Calculated properties

HSE06 gives a vacant Al site next to a F-for-O substitution in rhombohedral LaAlO3 [R-3c] (remark: the host may rearrange around F_O–v_Al(0); a level of F_O–v_Al may be missing) a metastable acceptor ionization energy (0/−1) of 1.18 eV and a metastable (0/−1) CTL below the CBM of 4.28 eV.
HSE06 gives a N-for-O substitution next to a F-for-O substitution in α-quartz SiO2 (remark: F_O–N_O(-1) is lower with its parts further apart) a metastable (−1/−2) CTL above the VBM of 5.40 eV and a metastable (−1/−2) CTL below the CBM of 2.40 eV.
r2SCAN predicts that a N-for-O substitution next to a Ca-for-Zr substitution in monoclinic ZrO2 [P2_1/c] (remark: Ca_Zr–N_O(+5) may not be converged) has a metastable (+5/+4) CTL above the VBM of -0.11 eV.